{"formula": "Cs₂UI₂Br₄", "sg": "I4/mmm", "xc": "GGA-PBEsol", "maximum atom-resolved spin moment [μB]": 1.937, "energy relative to the composition-weighted average of Cs₂UBr₆ and Cs₂UI₆ in their Fm-3m forms [meV/atom]": 1.934}